DFT results

With PBEsol ΔSCF on r²SCAN+rVV10 geometries, we obtain for an N atom (bonded to H, C and Si, and to Si of the surface) of intact adsorbed SiH2(NHtBu)2 on bare Si(100), with buckled dimers (p(2×2)) (coverage 0.42 per nm²) (remark: its lab check passed, but had no case like this; at best metastable, as a reacted form is lower) a N 1s core-level binding energy (CLBE, from the surface's pre-adsorption vacuum level, aligned to one measured peak) of 404.66 eV.
With DFT (r2SCAN), we obtain for a defect pair of a magnesium atom occupying a silicon lattice site and interstitial fluorine (Mg_Si–Fᵢ) in 4H-SiC (4H polytype, charge +1, C1 but nearly Cs symmetry, local vibrational mode: the 4th highest of 5, in a phonon gap) (remark: the ground state's spin is unsure) a kinetic energy fraction of the mode localized on a C neighbor at 1.46 Å from the defect F of 0.29, a mode kinetic energy fraction on the defect Mg of 0.23, a mode kinetic energy fraction on the defect F of 0.06, a kinetic energy fraction of the mode localized on a C neighbor at 2.11 Å from the defect Mg of 0.06, a kinetic energy fraction of the mode localized on a C neighbor at 2.13 Å from the defect Mg of 0.05 and a kinetic energy fraction of the mode localized on a Si neighbor at 2.54 Å from the defect Mg of 0.03.